First-principles data

## 2H-WSe$_2$:C (P63/mmc, [C] = 6.7×10²⁰ cm⁻³, 2.08% of Se sites), periodically doped bulk layered solid, neutral dopants, cell held at the pristine r2SCAN+rVV10 size and shape, no spin-orbit interaction
LAK on r2SCAN+rVV10 geometries results
remark: not checked against measurements
band velocity relative to the undoped band's (corrected for the array's band folding, valence band, at the level that one hole per dopant would reach): 0.69
spectral weight kept by the unfolded band (valence band, at the level that one hole per dopant would reach): 81 %
share of the band on C (valence band, at the level that one hole per dopant would reach): 1.4 %
share of the band on the replaced atom before doping (valence band, at the level that one hole per dopant would reach): 0.5 %

## [Hf(H$_3$SiO$_4$)(OH)(H$_2$O)$_5$]²⁺(aq) + H$_4$SiO$_4$(aq) ⇌ [Hf(H$_3$SiO$_4$)$_2$(H$_2$O)$_6$]²⁺(aq), ligand, in any protonation state: silicate
ωB97M-V/SMD//B3LYP-D4 with no outer waters results
remark: not checked against measurements, and ωB97M-V/SMD's mean absolute error on binding constants is 9.3 log units
log10 of the equilibrium constant at 25 °C: 1.1
standard Gibbs energy of reaction at 25 °C: -6.4 kJ/mol

## NiSi$_2$ [#225], vacancy-mediated Al diffusion, substitutional on the Si site, paired with V_Si
RPBE on r2SCAN geometries results
remark: the same calculation in r2SCAN missed its lab check; an upper bound
activation energy of diffusion at a fixed vacancy concentration: 1.32 eV

## monoclinic HfO2 [P21/c], Lu on Hf's site next to Ti on Hf's site, in its lowest form at each charge
DD-r2SCAN results
remark: not checked against measurements
lowest principal value of the elastic dipole (positive if it expands the crystal) (charge -1, Fermi level at the valence band top): -4.1 eV
middle principal value of the elastic dipole (positive if it expands the crystal) (charge -1, Fermi level at the valence band top): 1.3 eV
highest principal value of the elastic dipole (positive if it expands the crystal) (charge -1, Fermi level at the valence band top): 5.1 eV

## β-Si3N4(0001) with 6.0 Si-H and 6.0 NH per nm², etch step (*N)2(*NH)SiH + HF(g) + HF(g) → (*N)(*NH)SiHF + *NH + HF(g) (HF breaking the Si-N back bond (to *N), with a second HF as the proton's relay), 1.50 nm² cell
HSE06-D3(BJ)//r2SCAN+rVV10 with a ωB97M-V cluster correction results
remark: r2SCAN+rVV10 missed its lab check on barriers; a better way to the gas may need less
overall barrier (largest rise from any state to a later one, desorption included): 0.90 eV

## clean cation-polar (A) GaAs(111)-2×2 surface, reaction GaCl3(g) → GaCl2* + Cl* (dissociative adsorption; GaCl2 goes to the As atom and Cl to the Ga atom) at two bonded surface atoms (bare Ga and bare As), surface supercell of 1.66 nm²
HSE06-D3(BJ)//r2SCAN+rVV10 results
remark: not checked against measurements
adsorption energy before reaction (negative if bound): -2.02 eV
reaction energy (from the separated reactants to the product, at the best site found): -0.11 eV

## AlBrI$_3$* → AlBrI$_2$* + I* on D0₂₃-ZrAl$_3$(110), Al-terminated
optB88-vdW//rev-vdW-DF2 results
remark: the same calculation in rev-vdW-DF2 missed its lab check; no saddle, as the path falls straight to the products
energy of the proposed path's top above the adsorbed reactant: 0.13 eV

## SiC [#216], substitutional O on the C site at the C-core 30° Shockley partial, Burgers vector 1/6⟨112⟩, line along ⟨110⟩, glide plane (111), core structure: glide set, with its core atoms paired along the line, one defect per 12.3 Å of line
DFT-r2SCAN results
remark: this method missed its lab check in Si
binding energy to the dislocation (positive if they attract, Fermi level 0.49 eV above the valence band): 2.58 eV
binding energy to the dislocation (positive if they attract, Fermi level 1.72 eV above the valence band): 4.22 eV

## MoF$_6$ on θ-TaN(0001) with a full NH layer in place of the next N layer, molecular adsorbate, areal density 1.12 nm⁻²
r2SCAN+rVV10 results
remark: an idealized termination; a bond of the surface opens
shortest bond from adsorbate Mo to surface Ta: 2.63 Å
shortest bond from adsorbate F to surface Ta: 2.14 Å
shortest hydrogen bond (N-H···F, from the surface's H to the acceptor): 2.01 Å
largest change in Mo-F bond length on adsorption: 0.294 Å

## O vacancy near the interface of SiO$_2$ on the polar faces of 4H-SiC, 5.2 Å into the amorphous SiO2 from interface 1, the Si face, (0001), of 4H-SiC against SiO2, total charge 0, reaction: Si-Si + NH3 → Si-NH2 + H-Si
r2SCAN + harmonic transition-state theory results
remark: one path at one site in one model; an end point may not be fully relaxed; more than one step, with one saddle converged; only H's modes are counted, with one too many at the saddle; no tunnelling; not checked against measurements
kinetic isotope effect on the reverse rate, hydrogen over deuterium (at 125 °C): 0.7
kinetic isotope effect on the reverse rate, hydrogen over deuterium (at 400 °C): 0.8

## the aqueous cleavage of the Si-Si bond of Si(SiH3)2(OH)-SiH3 (a cluster model of silicon) by water (helped by NH3), 3 further explicit waters, etchant at 1 mol/L, direct path with no adduct
ωB97M-V/C-PCM//B3LYP-D4 results
remark: this method missed its lab check
Gibbs energy barrier at 25 °C (largest rise from the reactants or any minimum reached first): 64.9 kJ/mol
log10 of the Eyring rate per bond in s⁻¹ (25 °C, 1 mol/L of etchant): 1.4

## the aqueous cleavage of the Ge-H bond of Ge(GeH3)(SiH3)2-H (a cluster model of SiGe) by F⁻, 3 further explicit waters, etchant at 1 mol/L, direct path with no adduct
ωB97M-V/C-PCM//B3LYP-D4 results
remark: this method missed its lab check; ωB97M-V's barriers for Ge and SiGe are far above those from measured etch rates
Gibbs energy barrier at 25 °C (largest rise from the reactants or any minimum reached first): 195.4 kJ/mol
log10 of the Eyring rate per bond in s⁻¹ (25 °C, 1 mol/L of etchant): -21.4

## Si–Si bond oxidation by ClO⁻ in water at a SiF$_2$-Si edge site of the H-capped Si10 cage cluster modeling Si(100), microsolvated by 3 additional waters, 1 mol/L etchant, concerted oxidation
LC-ωPBE-D3(BJ)/SMD//B3LYP-D4 results
remark: this method missed its lab check
Gibbs energy of the reactant complex relative to the separated reactants (25 °C): 39.3 kJ/mol
Gibbs energy of the product complex relative to the separated reactants (25 °C): -455.5 kJ/mol

## amorphous In-Ga-Zn oxide (In:Ga:Zn = 1:4:1), Ga atom (bonded to 4 O; 3.86 Å from the defect) at interstitial H (charge -1; as a hydroxyl; nearest metals Ga at 2.4 Å, Ga at 2.5 Å, Ga at 2.6 Å, Ga at 3.0 Å and In at 3.1 Å)
HSE06 on r2SCAN geometries results
remark: such values missed their lab check; a learned potential made the glass; metals trap two of the electrons, and in HSE06 such forms are almost never as stable as charge +1
quadrupole coupling C_Q of ⁷¹Ga: 6.9 MHz

## a-InGaZnO (In:Ga:Zn = 2:1:2), metal with the most spin at an O vacancy holding one H (charge 0; with one electron trapped on metals)
DFT-r2SCAN results
remark: not checked against measurements; a learned potential made the glass; this method's Ga and In couplings were 30 to 70% too small in two measured radicals; the isotropic part lacks core polarization; such forms are almost never the stable ones; some sites may ionize in a larger cell; some sites have a separate and much higher structure than the next lower charge's
isotropic ¹¹⁵In hyperfine coupling (mean over 8 sites where that is In): 4352 MHz
isotropic ¹¹⁵In hyperfine coupling (lowest of 8 sites where that is In): 1930 MHz
isotropic ¹¹⁵In hyperfine coupling (highest of 8 sites where that is In): 6523 MHz
scatter (1σ) of the isotropic ¹¹⁵In hyperfine coupling (over 8 sites where that is In): 1801 MHz
isotropic ¹¹⁵In hyperfine coupling (mean over the 3 sites where it's bonded to 3 O): 5221 MHz
isotropic ¹¹⁵In hyperfine coupling (mean over the 5 sites where it's bonded to 4 O): 3830 MHz

## InGaZnO$_4$ in a low-density amorphous state at 4.75 g/cm³, 10 O atoms (those within 4 Å of the defect) at an O vacancy (charge 0; the missing O was bonded to 2 In and 1 Ga; nearest metals Ga at 1.4 Å, In at 2.0 Å, In at 2.0 Å, Ga at 3.1 Å and Zn at 3.1 Å)
DFT-r2SCAN results
remark: not checked against measurements; a learned potential made the glass
mean initial-state O 1s binding-energy shift (relative to the same atoms without the defect): -0.16 eV